Simulation summary

HfIr4Zn2Ga (space group P4/mmm) | r2SCAN meta-GGA | mean Hf Bader volume 11.1 Å³ | mean Ir Bader volume 18.7 Å³ | mean Zn Bader volume 10.0 Å³ | mean Ga Bader volume 10.0 Å³
BaZnSe2 (space group Pmc2_1) | r²SCAN+rVV10 | mean Ba Bader volume 27.1 Å³ | mean Zn Bader volume 16.3 Å³ | mean Se Bader volume 35.8 Å³
C15H13BrN2 (space group P-1) | r²SCAN+rVV10 | mean C Bader volume 10.0 Å³ | mean H Bader volume 6.5 Å³ | mean N Bader volume 13.7 Å³ | mean Br Bader volume 37.7 Å³
Y3Fe7Co2 (space group R-3m) | r2SCAN meta-GGA | mean Y Bader volume 15.1 Å³ | mean Fe Bader volume 16.0 Å³ | mean Co Bader volume 15.0 Å³